Simulation summary

At the DD-r2SCANH with spin-orbit coupling level, LiGaTiS4 (space group I-4) shows a computed energy gap of 2.92 eV. According to r2SCAN, tetragonal As2Ir2Rb (space group I4/mmm) has a computed energy gap of 0.00 eV.